## Al2PAs [Pmn21], +0.8% biaxial strain in the (001) plane
DFT-PBEsol results
theoretical smallest direct gap: 1.535 eV

## InAlO3 [P63/mmc]
LDA (VWN) results
theoretical band gap: 2.0 eV